Calculated properties

Ga3AlN4 (space group P-43m) was studied in r2SCAN with HSE06 band edges, where its Fermi-level limit for hole doping measured upward from the top of the valence band equals 0.18 eV and its n-type doping limit below the CBM equals -1.17 eV. Within DD-RSH-CAM, zirconium replacing lanthanum (Zr_La) in LaHPo (space group P-6m2) is found to have a transition level ε(1+/0) measured from the VBM of 2.22 eV and a transition level ε(1+/0) measured down from the CBM of 0.09 eV. Within r2SCAN on a learned potential's paths, Va_O migration in Sr6ZrO8 (space group Fm-3m) (ion charge: -2, path: the easiest) is found to have an E_m of 2.13 eV. BeNH (space group P4/nmm) was studied in r2SCAN+rVV10, where its layer strain upon isolation from the bulk equals 0.0 %, its stacking period per layer in the parent crystal equals 4.52 Å and its closest atomic contact between neighboring layers equals 2.34 Å. The (100) face of AlVO4 (space group I-4) (outermost layer half a plane of O, subsurface O, from the bulk band edges) was studied in HSE, where its ionization potential equals 9.66 eV. Within DD-RSH-CAM, fluorine replacing oxygen (F_O) in SiO2 (space group C2221) (Wyckoff 8c, x = 0.16, y = 0.22, z = 0.95) is found to have a transition level ε(1+/0) measured from the VBM of 7.52 eV, a transition level ε(1+/0) measured down from the CBM of 3.50 eV, a transition level ε(0/1-) measured from the VBM of 7.96 eV and a transition level ε(0/1-) measured down from the CBM of 3.06 eV. Se vacancy in AgCuHgSiSe4 (space group I-4) (in the growth that favours it most) was studied in r2SCAN with HSE06 band edges, where its defect formation energy at mid-gap equals 1.08 eV. Within r²SCAN, the (11-21) face of YPtIn (space group P-62m) (outermost layer 2 Pt, subsurface 2 Y) is found to have a work function φ of 3.68 eV.